Computed values

According to DFT (r2SCAN), CuGaLaNiSn in P4/nmm, No. 129 has a V/N of 19.4 Å³/atom. At the DFT (r2SCAN) level, Hf6BAs2 in P-62m shows an avg. Im ε_inter for λ from 800 to 2500 nm of 27. At the DFT (r2SCAN) level, Ag4TiZr in P4/mmm, No. 123 shows a heat of formation of 0.01 eV per atom. According to DFT (r2SCAN), Ag2BaMg4Zn in R-3m, No. 166 has a plasma frequency of 4.45 eV, a root-mean-square Fermi velocity of 8.34 ×10⁵ m/s, a λ × ρ_0 of 22.6 ×10⁻¹⁶ Ω m², a ħω_p,min of 1.14 eV, a ħω_p (max) of 5.39 eV and a resistivity scaling figure of merit ρλ for the best axis of 15.6 ×10⁻¹⁶ Ω m². According to r²SCAN+rVV10, CsFeScSe3 in Cmcm, No. 63 has a minimum Fe–Se interatomic distance of 2.41 Å, a minimum Sc–Se interatomic distance of 2.74 Å and a minimum Cs–Se interatomic distance of 3.57 Å. According to DFT (r2SCAN), Al4LaNi2Sc in Amm2, No. 38 has a Sc quadrupolar coupling magnitude of 21.5 MHz and a highest nuclear quadrupole resonance frequency of scandium of 4.47 MHz. At the DFT (r2SCAN) level, Pd12Te3V in P4/mmm, No. 123 shows a per-atom electron population of the occupied Te(5p) states of 3.9 and a centroid of the occupied Te 5p PDOS (E_F = 0) of -5.04 eV. At the DFT (r2SCAN) level, Hf2MnNi9 in P4/mmm, No. 123 shows a V/N of 12.2 Å³/atom. According to DFT (r2SCAN), AgIn4Zr5 in P4/mmm, No. 123 has a minimum Zr–Ag interatomic distance of 3.01 Å, a minimum Zr–In interatomic distance of 3.12 Å, an In–In nearest-neighbor distance of 3.14 Å and a Zr–Zr nearest-neighbor distance of 3.14 Å. At the DFT (r2SCAN) level, O6SbSrV in P-31c, No. 163 shows a V/N of 13.7 Å³/atom. At the DFT (r2SCAN) level, Cu4La7O24Sn4Sr in Pm, No. 6 shows a calculated VBM–CBM gap of 0.00 eV. At the DFT (r2SCAN) level, CaAu6Zn in P4/mmm shows a rigidity modulus of 17.1 GPa, a modulus of elasticity of 48.7 GPa, a Poisson's ratio of 0.42, a ρ of 13.3 g/cc, a bulk modulus of 106 GPa and a universal elastic anisotropy (A_U) of 14. According to DFT (r2SCAN), C4La2Mn in Ibam, No. 72 has a maximum integrated spin magnetization within an atomic sphere of 2.87 Bohr magnetons. According to r²SCAN+U, FMnO in R-3m, No. 166 has a total magnetic moment per atom of 0.00 μB/atom. At the r²SCAN + spin-orbit coupling level, yttrium thiophosphate in C2/m, No. 12 shows a VB spin splitting of 0.00 meV, an α (VB spin splitting) of 0.00 eV Å, an energy separation of the spin-split conduction bands of 0.00 meV and a spin-splitting strength α in the conduction band of 0.00 eV Å. According to r²SCAN+rVV10, CdCl2I2In2 in C2/m, No. 12 has a CB effective mass m_n* within the layers of 0.71 m₀, an electron density-of-states effective mass of 1.7 m₀, a conduction-band effective DOS at room temperature of 5.7e+19 per cm³, a gap to the next-higher conduction band of 0.77 eV, an effective mass (holes) of 1.4 m₀ and a hole effective mass parallel to the layers of 2.2 m₀. According to r²SCAN+rVV10, Te5V in Cmcm, No. 63 has a total magnetic moment per atom of 0.00 μB/atom. At the r²SCAN+U level, Co2NiO24P6Ti3 in R3, No. 146 shows a per-atom electron population of the occupied Ni(3d) states of 8.2, an occupied Ni 3d band center relative to the valence band maximum of -1.63 eV, a per-atom electron population of the occupied Co(3d) states of 7.1, an occupied Co 3d band center relative to the valence band maximum of -2.80 eV, a per-atom electron population of the occupied Ti(3d) states of 1.9 and an occupied Ti 3d band center relative to the valence band maximum of -4.49 eV. As measured, Zn2SiO4 (Imma) has a refractive index of 1.75 (beta (modified spinel), at 589 nm, least principal value) and a refractive index of 1.77 (beta (modified spinel), at 589 nm, greatest principal value). According to r²SCAN shifted to the HSE06 gap, zinc silicate-V in Imma, No. 74 has a refractive index n_a at 589 nm of 1.85, an index of refraction along b at a wavelength of 589 nm of 1.85 and a refractive index n_c at 589 nm of 1.84. At the r²SCAN+U level, Li2VBr2Cl2 in Cmmm shows a spacing between the uppermost valence band and the next one of like spin of 0.00 eV. According to r²SCAN+rVV10, C12H14AgN3O3S in Pc has a K/μ of 2.27, a longitudinal sound velocity of 4.03 km/s, a transverse speed of sound of 2.12 km/s, a mean sound velocity v_m of 2.37 km/s, a θ_Debye of 335 K and a minimal lattice thermal conductivity (k_min) of 1.0 W/m-K. At the DFT (r2SCAN) level, Ga2RhV in P4/mmm, No. 123 shows a heat of formation of -0.44 eV per atom. At the r²SCAN+U level, F6GaTi in P-1, No. 2 shows a B_0 of 29 GPa. According to r²SCAN+rVV10, SrZrSb2 in R-3m has a principal EFG component V_zz at the Sr site of -0.13 ×10²¹ V/m², an asymmetry parameter η of the Sr EFG tensor of 0.00, a Sr quadrupolar coupling magnitude of 0.988 MHz, a highest nuclear quadrupole resonance frequency of strontium of 0.165 MHz, a principal EFG component V_zz at the Zr site of -2.69 ×10²¹ V/m² and an asymmetry parameter η of the Zr EFG tensor of 0.00.